formula  space group  system  method  result  experiment
barium silver scandium telluride BaAgScTe₃  Cmcm  (130) facet  r²SCAN  surface energy per unit area 0.35 J m-2  -
AgPt2Se4  P2/m  -  r2SCAN+rVV10  ρ 8.79 g/cc; formation energy ΔE_cp relative to the most competing phases 32 meV/atom; atomisation energy per atom 4.09 eV atom⁻¹  -
FER-type zeolite silicon dioxide  Immm  -  HSE06  computed E_gap 7.48 eV  SiO2 (amorphous, fused silica): band gap = 9.0 eV (298 K)
BaInNbO₆Sr  F4̄3m  -  DD-r2SCANH with spin-orbit coupling  E_g^dir − E_g (DD-r2SCANH) 0.04 eV  -